[HSE06] IrSbS in Pca21: computed least direct gap = 2.31 eV, computed band gap with spin-orbit coupling = 1.76 eV
[r²SCAN+rVV10] LiTcO4 in P21/c: density = 3.50 g/cm³, energy above competing phases = -158 meV/atom, cohesive energy = 5.08 eV/atom
[r2SCAN] Cr2MgS4 in Fd-3m: density = 3.23 g/cm³, energy above competing phases = -23 meV/atom, cohesive energy = 4.18 eV/atom
[r2SCAN] D03 AlFe3, (110)-oriented surface: surface energy = 2.10 J/m2
[r²SCAN+U] beta-MoFeO4: formation energy = -1.84 eV/atom [experiment: formation enthalpy = -1060.2 kJ/mol (monoclinic, 298 K)]
[r2SCAN] A15 V3Pd in Pm-3n: largest atomic moment = 0.91 μB, magnetisation = 0.00 T, size of the spin polarisation at Fermi level = 0.00 %, lead of parallel spins over the best other order = -36 meV per magnetic atom
[r2SCAN] Ti4SiN3 in P63/mmc: density = 4.99 g/cm³, energy above competing phases = 32 meV/atom, cohesive energy = 6.34 eV/atom, states at Fermi level = 0.45 per eV per atom
[r²SCAN+U] Fe7Ca2O11 in C2/m: shear modulus = 74 GPa, Young's modulus = 192 GPa
[r2SCAN] ZnTiF6 in Fm-3m: magnetic moment = 0.00 μB/atom
[r2SCAN] MnHfGe in Pnma, (210)-oriented surface: surface energy = 1.68 J/m2
[r2SCAN] BiCuCa in P63/mmc: density = 6.98 g/cm³, energy above competing phases = 50 meV/atom, cohesive energy = 3.33 eV/atom, states at Fermi level = 0.03 per eV per atom
[r2SCAN] half-Heusler SnAuSc in F-43m: shear modulus = 51 GPa, Young's modulus = 131 GPa